Computed values

With PET-MAD-S 1.6 (machine-learned potential), we obtain for monoclinic Al4NbTi [P2] a cell volume per atom of 17 Å3/atom.
With GFN1-xTB (tight binding), we obtain for orthorhombic ordered Si0.5Sn0.5 [Imm2] ((001) in-plane biaxial strain of +2.4%) a cell volume per atom of 28 Å3/atom.